Computed values

2H-MoS2 [P63/mmc], N on S's site next to W on Mo's site, 2H polytype, at the measured lattice, charge -1, Cs symmetry by PBEsol -> length of the defect's N-W bond 1.998 Å